Simulation summary

Task: estimate the HSE06 on r2SCAN geometries result for an O atom (bonded to 3 Ga; 2.75 Å from the defect) at an O vacancy (charge +2; the missing O was bonded to 2 Ga and 2 Zn; nearest metals Zn at 2.1 Å, Ga at 2.3 Å, Ga at 2.4 Å, Zn at 2.4 Å and Ga at 2.9 Å) in low-density a-InGaZnO4 (ρ = 5.53 g/cm³) (remark: such values missed their lab check; a learned potential made the glass).
Answer: ¹⁷O C_Q 5.97 MHz